Formula  Symmetry  Method  Hole mass (harmonic mean over directions) [m_e]
ZnHg$_{2}$PbTe$_{4}$  Pmm2  r2SCAN  0.666